| Crystal | Functional | Remark | log10 k∞ (s⁻¹) at 200 °C | log10 k∞ (s⁻¹) at 300 °C | log10 k∞ (s⁻¹) at 400 °C |
|---|---|---|---|---|---|
| gas-phase reaction Zr(NEtMe)4 → Zr(NHMe)(NEtMe)3 + C2H4 | transition-state theory on ωB97M(2)//PBE0-D3(BJ) | not checked against measurements | -16.6 | -11.3 | -7.7 |
| gas-phase reaction Li(OEt) → LiH + MeCHO | transition-state theory on ωB97M(2)//PBE0-D3(BJ) | not checked against measurements; the saddle lies below the separated products | -5.0 | -1.0 | 1.7 |
| gas-phase reaction TaCl4(NEt2) → TaHCl4 + EtN=CHMe | transition-state theory on ωB97M-V//PBE0-D3(BJ) | not checked against measurements; the saddle lies below the separated products | -6.2 | -2.8 | -0.3 |
| gas-phase reaction InCl2(NiPr2) → InHCl2 + iPrN=CMe2 | transition-state theory on PBE0-D3(BJ) | not checked against measurements | -2.4 | 0.3 | 2.2 |
| the gas-phase reaction AsH2Br → AsH + HBr | transition-state theory on ωB97M(2)//ωB97M-V | not checked against measurements; the products need a change of spin | -12.5 | -7.8 | -4.5 |
| the gas-phase reaction BiH2(NEtMe) → BiH + HNEtMe | transition-state theory on r2SCAN-D4//PBE0-D3(BJ) | not checked against measurements; the products need a change of spin | -0.6 | 1.8 | 3.5 |
| gas-phase reaction ZrCl3(NEtMe) → ZrHCl3 + MeN=CHMe | transition-state theory on ωB97M(2)//PBE0-D3(BJ) | not checked against measurements; the saddle lies below the separated products | -6.5 | -3.0 | -0.6 |
| gas-phase reaction Si(NMe2)3(NEtMe) → Si(NHMe)(NMe2)3 + C2H4 | transition-state theory on CCSD(T)//PBE0-D3(BJ) | not checked against measurements | -18.5 | -12.9 | -9.0 |
| the gas-phase reaction Sn(tBu)4 → SnH(tBu)3 + Me2C=CH2 | transition-state theory on ωB97M-V//PBE0-D3(BJ) | not checked against measurements | -23.9 | -17.2 | -12.4 |
| gas-phase reaction SnCl3(OEt) → SnCl3(OH) + C2H4 | transition-state theory on PBE0-D3(BJ) | not checked against measurements | -12.2 | -7.5 | -4.2 |
| gas-phase reaction PH2(NHtBu) → PH2(NH2) + Me2C=CH2 | transition-state theory on ωB97M(2)//PBE0-D3(BJ) | not checked against measurements | -19.3 | -13.4 | -9.3 |
| gas-phase reaction Se(NEtMe)2 → SeH(NEtMe) + MeN=CHMe | transition-state theory on r2SCAN-D4//PBE0-D3(BJ) | not checked against measurements | -3.0 | -0.1 | 1.9 |
| gas-phase reaction GeCl3(NHEt) → GeCl3(NH2) + C2H4 | transition-state theory on PBE0-D3(BJ) | not checked against measurements | -18.7 | -13.0 | -9.0 |
| gas-phase reaction Sn(iPr)Cl3 → SnHCl3 + propene | transition-state theory on CCSD(T)//PBE0-D3(BJ) | not checked against measurements | -22.5 | -16.2 | -11.8 |
| the gas-phase reaction SbH2(OEt) → SbH + EtOH | transition-state theory on PBE0-D3(BJ) | not checked against measurements; the products need a change of spin | -7.5 | -3.8 | -1.2 |
| gas-phase reaction SnMe3(NEt2) → SnMe3(NHEt) + C2H4 | transition-state theory on ωB97M(2)//PBE0-D3(BJ) | not checked against measurements | -14.8 | -9.9 | -6.4 |
| gas-phase reaction SiH3(OSiH3) → SiH2 + SiH3(OH) | transition-state theory on ωB97M-V//PBE0-D3(BJ) | not checked against measurements | -23.6 | -17.0 | -12.3 |
| gas-phase reaction GaH2(vinyl) → GaH3 + C2H2 | transition-state theory on CCSD(T)//PBE0-D3(BJ) | not checked against measurements | -9.9 | -5.8 | -3.0 |
| gas-phase reaction AlMe2(iPr) → AlHMe2 + propene | transition-state theory on ωB97M(2)//PBE0-D3(BJ) | not checked against measurements | -2.5 | 0.1 | 2.0 |
| gas-phase reaction GaH2(OtBu) → GaH2(OH) + Me2C=CH2 | transition-state theory on r2SCAN-D4//PBE0-D3(BJ) | not checked against measurements | -10.8 | -6.5 | -3.4 |
| gas-phase reaction Ti(NHMe)4 → TiH(NHMe)3 + HN=CH2 | transition-state theory on ωB97M-V | not checked against measurements; the saddle lies below the separated products | -8.4 | -4.8 | -2.2 |
| the gas-phase reaction PH2(NiPr2) → PH2(NHiPr) + propene | transition-state theory on CCSD(T)//PBE0-D3(BJ) | not checked against measurements | -17.8 | -12.3 | -8.4 |
| gas-phase reaction Se(OtBu)2 → Se(OH)(OtBu) + Me2C=CH2 | transition-state theory on PBE0-D3(BJ) | not checked against measurements | -8.5 | -4.5 | -1.7 |
| gas-phase reaction Zr(nPr)(OMe)3 → ZrH(OMe)3 + propene | transition-state theory on r2SCAN-D4//PBE0-D3(BJ) | not checked against measurements | -0.4 | 2.0 | 3.7 |